Calculated properties

| crystal | system | theory | electron affinity χ [eV] |
|---|---|---|---|
| tetradymite-type Sb2SeTe2 | atomically thin sheet, 3-layer stack | PBE+D3(BJ) | 4.40 |